DFT results

| Crystal | Space group | System | Method | Remark | Magnetic moment per atom [μ_B/atom] | measured |
|---|---|---|---|---|---|---|
| cobalt palladium boride (CoPd7B4) | #38 | - | DFT (r2SCAN) | - | 0.1 | - |
| CsMnCl3 | Pm-3m | +1.5% biaxial strain in the (001) plane | DFT (r2SCAN) | - | 0.0 | - |
| K2MoOCl5 (potassium oxopentachloromolybdate(V)) | #107 | - | optB88-vdW | - | 0.1 | - |
| Zr4Ir2Co | R-3m | - | TM | - | 0.2 | - |
| C4H12Cl2CoN20 | #104 | pressurized to 16 GPa | PBEsol+SOC | - | 0.0 | - |
| ZnMnO2F2 | Cmmm | - | hybrid DFT (HSE06) | - | 0.5 | - |
| CuMn2Se4 | Fd-3m | spins up-up-down-down | DFT (LDA) | - | 0.0 | - |
| niobium manganese telluride (NbMn2Te6) | #12 | -1.6% biaxial strain parallel to (010) | HSEsol | - | 0.7 | - |
| intermetallic MnCo3Al2 | #164 | +3% [0001] uniaxial strain, lateral dimensions fixed | AM05 | - | 0.7 | - |
| molybdenum vanadium selenide (Mo2VSe6) | #12 | - | hybrid DFT (HSE06) | - | 0.1 | - |
| iron thallium telluride (Fe2TlTe3) | #63 | 90° spin spiral | AM05 | - | 0.0 | - |
| intermetallic MnFe3Co2Pt4 | #25 | using the MnFe3Co2Ni4 cell parameters | DFT (PBEsol) | doubtful: the cells may be in different spin or electronic states, so their differences needn't come from the stated change | 0.4 | - |
| MnC18N5H16O4 | #2 | +4.5% uniaxial deformation along [001] | rev-vdW-DF2 | - | 0.1 | - |
| Fe2PtAu3Ir2 | Pmmm | - | v2-sregTM | - | 1.1 | - |
| hexagonal iron germanide | - | +3% uniaxial deformation along [0001] | DFT (PBEsol) | - | 0.7 | unstrained FeGe (B20, P213): saturation moment per atom 0.5 μB (bulk, field-saturated helimagnet) |
| intermetallic GdNiBi2 | #129 | - | hybrid DFT (HSE06) | - | 1.8 | - |
| intermetallic Rh3Co4Ti | #25 | using the Rh3Co4Ni cell parameters | DFT (PBEsol) | - | 0.5 | - |
| intermetallic Ir3Fe | #63 | - | DFT (r2SCAN) | - | 0.0 | - |
| Ti2Mn2Ir2GaAl | P-4m2 | on the lattice of Ti2Mn2Co2GaAl | DFT (LDA) | - | 0.2 | - |
| manganese germanide (Mn3Ge) | #194 | +0.8% uniaxial deformation along [1-100] | EV93 | - | 1.2 | unstrained Mn3Ge (D0_22, I4/mmm): saturation moment per atom 0.23 μB (298 K, composition Mn3.4Ge) |
| alpha-nickel molybdate | - | +2.4% biaxial strain parallel to (100) | BLYP | - | 0.3 | - |
| C12H16Cl2CuN4O8 | P-1 | - | SCAN+rVV10 | - | 0.0 | - |
| LaFeO3 (lanthanum ferrite) | #74 | -1.6% biaxial strain parallel to (001) | hybrid DFT (HSE06) | - | 1.0 | unstrained LaFeO3 (orthorhombic perovskite, Pnma): saturation moment per atom 0.0088 μB (single crystal, in a saturating field, weak ferromagnetic moment of canted antiferromagnet, bulk) |
| Rh5Co | P-3m1 | +1% biaxial strain in the (0001) plane, other dimensions held | BEEF-vdW | - | 0.3 | - |